First-principles data

the gas-phase dissociative electron attachment e⁻ + AlMeF2 → AlF2⁻ + CH3 was studied in r2SCAN-D4//ωB97X-D3(BJ) (remark: not checked against measurements), where its thermochemical threshold at 0 K equals 1.57 eV.

Within harmonic transition-state theory on rev-vdW-DF2, the fragmentation of adsorbed CCCCC into CCC and C2 adspecies on Si-terminated Mo$_{3}$Si(110) (remark: this method missed its lab check on barriers; the barrier may be far too high, as the path may not begin at the reactant's lowest pose) is found to have a lg(k$_{fwd}$/s⁻¹) at 200 °C of -2.1, a lg(k$_{fwd}$/s⁻¹) at 300 °C of 0.6, a lg(k$_{fwd}$/s⁻¹) at 400 °C of 2.6 and a log10 of the reverse rate coefficient in s⁻¹ per surface site at 300 °C, for unit coverages of the reacting species of 5.2.

the second intermediate in the aqueous cleavage of the Si-Ge bond of SiH(GeH3)2-GeH3 (a cluster model of SiGe) by OH⁻ (3 further explicit waters, etchant at 1 mol/L, associative path; at this point: with the bond broken and a new group on the center) was studied in ωB97M-V/SMD//B3LYP-D4, where its partial charge on the central Si from IAO population analysis equals 0.73 e, its IAO atomic charge on the departing Ge atom equals -0.37 e and its Si-O WBO (newly formed bond) equals 0.73.

an isolated pair of neutral H and Ga atoms (lowest electronic state found, positive if the Ga end is positive) was studied in scalar-relativistic r2SCAN, where its net electric dipole at a pair distance of 0.25 Å equals -0.12 D, its net electric dipole at a pair distance of 0.3 Å equals -0.14 D, its net electric dipole at a pair distance of 0.35 Å equals -0.17 D, its net electric dipole at a pair distance of 0.4 Å equals -0.21 D, its net electric dipole at a pair distance of 0.45 Å equals -0.26 D and its net electric dipole at a pair distance of 0.5 Å equals -0.31 D.